Calculated properties

crystal & space group & system & functional & remark & result \\
\hline
Mo2Si2O7 & C2/m & - & r2SCAN+U & - & crystal density 4.61 g cm⁻³; formation energy with respect to competing phases 24 meV per atom \\
AgAs2 & P2_1/c & - & r2SCAN & - & magnetic moment per atom 0.0 μB per atom \\
BaTiO3 & Amm2 & - & G0W0 with the Bethe-Salpeter equation (from r2SCAN) & - & lowest direct exciton energy (G0W0+BSE) 4.13 eV; calculated exciton binding energy included in the optical gap 0.35 eV \\
Li2Ba4SrGa2P4H2S2 & Pm & - & r2SCAN & - & cell volume per atom 24 Å^3/atom \\
MgAgAu14 & P4/mmm & - & r2SCAN+rVV10 & - & ΔHf -0.1 eV atom⁻¹ \\
Fe4RuSi5 & R-3m & - & PBEsol & - & K0 261 GPa \\
Cs2TiMo3O12 & C2 & - & DD-r2SCANH with spin-orbit coupling & - & Eg^dir − Eg (DD-r2SCANH) 0.03 eV \\
Ti5HgB8(0001) slab & P-6m2 & - & r2SCAN & - & surface formation energy 1.8 J m-2 \\
Mg2InSbN4 & I-42m & (114) surface & r2SCAN & may be polar & surface formation energy 1.9 J m-2 \\
Mg3B4O & P3m1 & - & r2SCAN with the coupling to phonons & - & electronic specific heat coefficient γ calculated with r2SCAN 6.74 mJ/(mol K²) \\
Cu2Ga4Te7 & C2 & - & r2SCAN+rVV10 & - & modulus of rigidity (G) 25 GPa; Young's modulus 63 GPa \\
KTiO(NO3)3 & P2_1 & - & at 0 K, r2SCAN+rVV10 & - & maximum rij^S 58.24 pm/V; largest n³r at constant strain 272.0 pm/V; clamped n³r/ε in the optimal direction (ε parallel to the applied field) 22.21 pm/V \\
GaGeP & P3m1 & temperature: 300 & r2SCAN & - & c-axis lattice thermal conductivity at 300 K from the Boltzmann transport equation with r2SCAN 28.66 W/m-K; r2SCAN gain in phonon thermal conductivity at 300 K with all elements monoisotopic 9.5 % \\
Rb2BaCu & P-3m1 & spin-orbit: if heavy & r2SCAN & - & logarithmic average phonon frequency ω_log in r2SCAN, including any spin-orbit correction 6.2 meV; λ⟨ω²⟩ 13 meV² \\
BaBO3 & Pnma & - & r2SCAN & - & K0 55 GPa \\
Be3TeSe2 & I-4m2 & temperature: 300, grain: 20 & Boltzmann equation in PET-MAD, on a structure that the potential relaxed and DFT didn't & - & orientationally averaged κph at T = 300 K from the BTE with MLIP force constants 47.69 W/m-K; κL along the highest-κL direction (BTE, MLIP, 300 K) 55.21 W/m-K; smallest principal value of the MLIP-based BTE lattice thermal conductivity tensor at 300 K 32.65 W/m-K; highest-to-lowest directional ratio of lattice thermal conductivity κl at 300 K obtained by solving the BTE with a machine learning potential (MLP) 1.69; orientation-averaged phonon thermal conductivity at 300 K excluding phonon-isotope scattering (BTE with MLIP force constants) 73.93 W/m-K; average fractional linewidth Γ/ω at T = 300 K from the phonon BTE with an ML potential 0.31 % \\